Calculated properties

## monoclinic HgMg2SeSTe (Cm)
PET-OMat-S (machine-learned potential) results
G_Hill: 15.46 GPa
Hill-averaged Young's modulus: 41.28 GPa
Γ-point frequency of the computational cell's topmost phonon branch: 303.7 cm-1
ΔE_mix vs. P3m1 HgMg2Se2Te and P3m1 HgMg2S2Te: -1.431 meV/atom
Poisson's ratio ν_H in the Hill approximation: 0.335
longitudinal acoustic velocity (polycrystalline average): 3.647 km/s

## CdSiP2 (I-42d), Sb substituting for P, 1 in 16
PET-OMAD-S+D3(BJ) (machine-learned potential) results
substitution energy: 0.98 eV

## (110)-oriented orthorhombic RhSn4 surface (Ccce), 8.3 Å film
r²SCAN results
surface energy: 0.71 J/m^2

## SrMgPd2Ga (I-4m2), (100) surface, 4.2 Å film
HSE06 results
remark: doubtful: it includes the strain energy of another functional's geometry
surface energy: 0.84 J/m^2

## triclinic Mg4Pb4Te3SSe4 (P1)
HSE06 results
mass density: 6.479 g/cm^3
mean nearest-neighbor separation: 2.829 angstrom
length of lattice vector a: 7.409 angstrom
lattice constant b: 8.359 angstrom
lattice constant c: 8.376 angstrom
avg. distance from S to its 6 NNs: 2.895 angstrom

## trigonal RbNaPtF6 (P312)
r²SCAN results
length of lattice vector a: 5.670 angstrom
lattice constant c: 5.910 angstrom

## rhombohedral NaBa3TaO6 (R-3c), Ge_Ta center, 1 in 4
PET-OMat-S (machine-learned potential) results
substitution energy: 5.95 eV

## orthorhombic Ti2RuPt5 (Pbam), Ru_Pt^× center (site 3 of 3), 32-atom cell
PBEsol results
density of electronic states g(E) within roughly 0.4 eV on either side of the Fermi level: 0.541 states/eV per atom